Simulation summary

r²SCAN run on CdGa4As4S (R3m, rhombohedral), (11-20) face, 8.0-Å-thick slab finished: ionization energy = 5.4 eV
LDA run on ordered GaP0.2As0.8 (R3m, rhombohedral), (11-20) face, 6.0-Å-thick slab finished: ionization energy = 5.2 eV
GGA-PBE run on gamma-copper(I) bromide (F-43m, cubic), (110) face, 8.1-Å-thick slab finished: ionization energy = 5.1 eV
GGA-PBEsol run on In3P2As (P3m1, trigonal), (11-20) face, 8.3-Å-thick slab finished: ionization energy = 5.1 eV
rSCAN run on ordered In0.4Ga0.6As (Imm2, orthorhombic), (100) face, 8.4-Å-thick slab finished: ionization energy = 5.2 eV
GGA-PBE run on GaBAs2 (P3m1, trigonal), (11-20) face, 3.7-Å-thick slab finished: ionization energy = 5.4 eV
r2SCAN+D4 run on Mg2ZnO3 (P-3m1, trigonal), (10-10) face, 10.4-Å-thick slab finished: ionization energy = 4.0 eV
GGA-PBE run on ordered AlP0.5Sb0.5 (P3m1, trigonal), (11-20) face, 4.1-Å-thick slab finished: ionization energy = 5.6 eV
GGA-PBEsol run on HgTe, (110) film, about 7 Å thick finished: ionization energy = 5.0 eV
r²SCAN run on ordered InP0.2As0.8 (I-4m2, tetragonal), (100) face, 8.6-Å-thick slab finished: ionization energy = 5.2 eV
LDA run on ordered BiSbSe1.5Te1.5 (C2/m, monoclinic), (010) face, 8.4-Å-thick slab finished: ionization energy = 4.8 eV
GGA-PBE run on ordered Mg0.5Zn0.5O (R-3m, rhombohedral), (11-20) face, 5.9-Å-thick slab finished: ionization energy = 4.6 eV
HSE run on magnesium silicon phosphide (Pna2_1, orthorhombic), (010) face, 4.0-Å-thick slab finished: ionization energy = 6.4 eV
GGA-PBE run on lithium niobate, (0001)-cut slab, ~9 Å thick finished: ionization energy = 6.6 eV
GGA-PBEsol run on orthorhombic zinc germanium nitride (Pna2_1, orthorhombic), (100) face, 5.4-Å-thick slab finished: ionization energy = 5.8 eV
GGA-PBE run on PbSiGe2 (Cm, monoclinic), (010) face, 10.5-Å-thick slab finished: ionization energy = 4.6 eV
r²SCAN run on ordered WSe1.5Te0.5, ultrathin sheet (remark: doubtful) finished: ionization energy = 4.9 eV
LDA run on BaCd2Sb2 (P-3m1, trigonal), (10-11) face, 11.0-Å-thick slab finished: ionization energy = 3.8 eV
PBE+D3(BJ) run on InTeI (P2_1/c, monoclinic), ultrathin sheet, 2-layer slab finished: ionization energy = 5.7 eV
optB88-vdW run on GaAl5N6, (10-10)-cut slab, ~9 Å thick ({11-20} of the parent hexagonal lattice), outermost Al replaced by In finished: ionization energy = 5.4 eV
HSE06@PBE run on BiSeI (Pnma), (010) surface, 4.2 Å film finished: ionization energy = 6.6 eV; vs measured: BiSeI (Pnma): ionisation energy 6.3 eV (approximate, BiOI contamination on sample surface)
GGA-PBE run on ordered In0.5Ga0.5As (P3m1, trigonal), (11-20) face, 6.3-Å-thick slab finished: ionization energy = 5.2 eV
GGA-PBE run on trirutile magnesium tantalate, (001) face, 18.4-Å-thick slab finished: ionization energy = 7.3 eV
GGA-PBEsol run on aluminum niobate (Pbcn, orthorhombic), (010) face, 5.6-Å-thick slab finished: ionization energy = 7.5 eV
HSE06@PBE run on ordered Mo0.5W0.5Se2 (C2/m, monoclinic), ultrathin sheet, 2-layer slab finished: ionization energy = 5.2 eV
rev-vdW-DF2 run on YScInN3, (010) film, about 7 Å thick (on the ordered crystal's own axes), with Lu for the outermost Y finished: ionization energy = 4.2 eV
PBE0@PBE run on PbF4 (I4/mmm), sheet, 1 layer (remark: doubtful: the k-points may have missed a band edge, or a crossing of bands) finished: ionization energy = 12.8 eV
HSE run on AlBN2 (P3m1, trigonal), (11-20) face, 8.6-Å-thick slab finished: ionization energy = 5.9 eV
MS2 run on chromium(III) chloride, ultrathin sheet finished: ionization energy = 7.3 eV
LDA run on CdTeMoO6 (P-421m), sheet, 2 layers finished: ionization energy = 8.2 eV
HSE run on lead telluride (Fm-3m, cubic), (110) face, 18.1-Å-thick slab finished: ionization energy = 4.9 eV; vs measured: PbTe (Fm-3m): ionisation energy 4.9 eV (photoemission threshold)
HSE03 run on In2CS (P3m1), (11-20) surface, 3.8 Å film finished: ionization energy = 5.4 eV